DFT results

optB86b-vdW predicts that neutral antisite S on the Br sublattice in a sheet of ZrSHBr (48-site supercell, all Δμ = 0 relative to the elemental phases) (remark: doubtful: it includes the strain energy of another functional's geometry) has a defect formation enthalpy ΔH_f of 1.13 eV.
AM05 gives a neutral La vacancy defect in La2Ni2Sn [P4/mbm] (30-site supercell, all Δμ = 0 relative to the elemental phases) (remark: doubtful: it includes the strain energy of another functional's geometry) a defect formation enthalpy ΔH_f of 3.82 eV.
HSE06 gives a neutral La interstitial in CaLa2Te3 [P-3m1] (24-site supercell, all Δμ = 0 relative to the elemental phases) (remark: doubtful: it includes the strain energy of another functional's geometry) a defect formation enthalpy ΔH_f of 3.10 eV.
r2SCAN predicts that a neutral Mn vacancy defect (next to 2 Al, 6 Ga and 4 Mn) in Mn3Ga2Al [Cmmm] (36-site supercell, all Δμ = 0 relative to the elemental phases) has a defect formation enthalpy ΔH_f of 1.02 eV.
HSE06 gives a neutral Au vacancy defect in Ti3AuH3 [Pm-3n] (28-site supercell, all Δμ = 0 relative to the elemental phases) (remark: doubtful: it includes the strain energy of another functional's geometry) a defect formation enthalpy ΔH_f of 4.36 eV.
PBEsol gives a neutral Cu-on-Po antisite in Ba2CuPoO6 [Fm-3m] (40-atom cell, from the pure elements) (remark: doubtful) a defect formation enthalpy ΔH_f of 3.29 eV.
SOGGA predicts that a neutral Al vacancy defect in Y4AlS3 [Cmmm] (32-site supercell, all Δμ = 0 relative to the elemental phases) (remark: doubtful: it includes the strain energy of another functional's geometry) has a defect formation enthalpy ΔH_f of 0.69 eV.
LDA predicts that a neutral Se vacancy (site 1 of 3) in Ge4Se3Te [Pm] (32-atom cell, from the pure elements) (remark: doubtful: it includes the strain energy of another functional's geometry) has a defect formation enthalpy ΔH_f of 2.46 eV.
rev-vdW-DF2 gives a neutral Sb vacancy (site 3 of 3) in InGa5P3Sb3 [P1] (24-atom cell, from the pure elements) (remark: doubtful: it includes the strain energy of another functional's geometry) a defect formation enthalpy ΔH_f of 2.04 eV.
PET-OMAD-S (machine-learned potential) gives a neutral Sr vacancy defect in BaSrPdAg [F-43m] (32-site supercell, all Δμ = 0 relative to the elemental phases) a defect formation enthalpy ΔH_f of 1.61 eV.
PBEsol gives neutral antisite Al on the As sublattice (next to 1 Al and 3 Ga) in GaAlNAs [Cm] (36-site supercell, all Δμ = 0 relative to the elemental phases) a defect formation enthalpy ΔH_f of 1.51 eV.
PBEsol gives a neutral K vacancy defect in KBr3 (potassium tribromide) [R-3m] (32-atom host supercell, Br-rich regime) a defect formation enthalpy ΔH_f of 0.16 eV.
r2SCAN predicts that neutral antisite Ga on the Ca sublattice in Ca2PtZn3Ga4 [P-4m2] (30-site supercell, all Δμ = 0 relative to the elemental phases) has a defect formation enthalpy ΔH_f of 2.77 eV.
PET-MAD-S 1.6 (machine-learned potential) predicts that a neutral Cu interstitial in In5AlAs4Sb2 [P1] (24-site supercell, all Δμ = 0 relative to the elemental phases) has a defect formation enthalpy ΔH_f of 0.89 eV.
r2SCAN+rVV10 gives a neutral As-on-Ni antisite in SrNi2As2O8 [R-3] (52-atom cell, from the pure elements) (remark: doubtful: it includes the strain energy of another functional's geometry) a defect formation enthalpy ΔH_f of 4.01 eV.
r2SCAN predicts that a neutral Ga vacancy defect (next to 1 In and 3 Te) in a sheet of In3Ga3STe5 (60-site supercell, all Δμ = 0 relative to the elemental phases) has a defect formation enthalpy ΔH_f of 2.40 eV.
r2SCAN predicts that a neutral N vacancy defect in ZrTiN [C2/m] (36-site supercell, all Δμ = 0 relative to the elemental phases) has a defect formation enthalpy ΔH_f of 4.39 eV.
PET-OMat-S (machine-learned potential) predicts that a neutral Ga vacancy (site 2 of 6) in Ga6N5As [Cm] (24-atom cell, from the pure elements) (remark: doubtful: a label or description may not fit the structure that was computed) has a defect formation enthalpy ΔH_f of 1.63 eV.
SevenNet-0 (machine-learned potential) gives a neutral Ge vacancy (next to 1 Ge, 2 Si and 1 Sn) in Si4Ge3Sn [Cmm2] (32-atom cell, from the pure elements) a defect formation enthalpy ΔH_f of 1.49 eV.
r2SCAN+rVV10 gives a neutral B vacancy in Na2B2Se7 [P-1] (44-atom cell, from the pure elements) (remark: doubtful: it includes the strain energy of another functional's geometry) a defect formation enthalpy ΔH_f of 2.24 eV.
PET-OMAD-S (machine-learned potential) predicts that a neutral Zn vacancy defect (site 1 of 2) in TiRh4Zn2Ge [P4/mmm] (32-site supercell, all Δμ = 0 relative to the elemental phases) has a defect formation enthalpy ΔH_f of 0.97 eV.
HSE06 predicts that neutral antisite Rb on the Au sublattice in RbK3Au2P2 [Pm] (32-site supercell, all Δμ = 0 relative to the elemental phases) (remark: doubtful: it includes the strain energy of another functional's geometry) has a defect formation enthalpy ΔH_f of 2.45 eV.
r2SCAN+SOC gives a neutral C vacancy defect (next to 6 Ta) in Ta3Nb3W2C4 [P3m1] (48-site supercell, all Δμ = 0 relative to the elemental phases) (remark: doubtful: it includes the strain energy of another functional's geometry) a defect formation enthalpy ΔH_f of 3.11 eV.
AM05 predicts that a neutral Mg vacancy defect in MgLa2CBi [P4/mmm] (40-site supercell, all Δμ = 0 relative to the elemental phases) (remark: doubtful: it includes the strain energy of another functional's geometry) has a defect formation enthalpy ΔH_f of 0.95 eV.
PET-OMat-S (machine-learned potential) gives neutral antisite Cu on the Zr sublattice (8-fold site) in Zr4RhCu3 [R-3m] (32-site supercell, all Δμ = 0 relative to the elemental phases) a defect formation enthalpy ΔH_f of 0.79 eV.
PBEsol gives a neutral Mn vacancy defect (next to 2 Co, 9 Ni and 1 Pt) in Mn3Co2Pt2Ni5 [Pm] (24-site supercell, all Δμ = 0 relative to the elemental phases) a defect formation enthalpy ΔH_f of 2.37 eV.
SCAN+rVV10 predicts that a neutral O vacancy (site 9 of 9) in La4Y2O9 [Cm] (30-atom cell, from the pure elements) (remark: doubtful: it includes the strain energy of another functional's geometry) has a defect formation enthalpy ΔH_f of 6.84 eV.
PBEsol gives a neutral C vacancy (5-fold site) in RbC [Pnma] (32-atom cell, Rb-rich) a defect formation enthalpy ΔH_f of 4.07 eV.
WC gives a neutral Ge vacancy (site 3 of 3) in Ge5Si7 [P2] (48-atom cell, Ge-rich) (remark: doubtful: it includes the strain energy of another functional's geometry) a defect formation enthalpy ΔH_f of 3.29 eV.
r2SCAN+rVV10 gives a neutral Ni-on-Pd antisite (next to 4 Fe, 3 Ni, 3 Pd and 2 Pt) in Fe3PtPd3Ni5 [Pm] (24-atom cell, from the pure elements) (remark: doubtful: it includes the strain energy of another functional's geometry) a defect formation enthalpy ΔH_f of 0.12 eV.
PET-OMat-S+D3(BJ) (machine-learned potential) gives a neutral Sr vacancy (site 2 of 2) in Sr8AuP5 [I-4] (28-atom cell, from the pure elements) a defect formation enthalpy ΔH_f of 3.42 eV.
LDA predicts that a neutral In vacancy defect in InAs (indium(III) arsenide) (32-atom host supercell, As-rich regime) (remark: doubtful: it includes the strain energy of another functional's geometry) has a defect formation enthalpy ΔH_f of 2.90 eV.